First-principles data

Sc4InN5 (space group C2/m), (100)-oriented surface, film 18.4 angstroms in thickness by GGA-PBE -> electron work function 3.03 eV